{"formula": "amorphous SiO2 of low density", "case": "reaction Si-O + H2O → Si-OH + H-O of one molecule with one Si-O bond, at one 1.61 Å bond picked as typical, with the attacked Si bonded to 4 O, and the leaving O to 2 Si at an angle of 146° to the bond, with the molecule beside it, before it reacts", "xc": "r²SCAN+rVV10", "remark": "the glass is a bond-switching model", "Si···O separation of the attacked centre and the leaving atom [Å]": 1.61, "Si···O separation of the attacked centre and the guest molecule's O [Å]": 3.77, "d(O_molecule–H_transferred) [Å]": 0.97, "d(O_leaving–H_transferred) [Å]": 5.28}